First-principles data

[r2SCAN+rVV10] bare TiN(100) surface, MoOF4 adsorbed on a full inhibitor layer of acetylacetone (enol) (bound by Hacac → C5H7O2* + ½ H2; 3.4 per nm²), 1.78 nm² cell (remark: its electronic state is in doubt; the adsorbed precursor is ionized, so this holds only at about one per cell): shortest distance from the molecule's F to an inhibitor's H = 2.15 Å, Δz of the precursor's Mo from the undisturbed layer's top heavy atom, positive above it = 2.6 Å, Bader net charge of the adsorbate = -0.90 e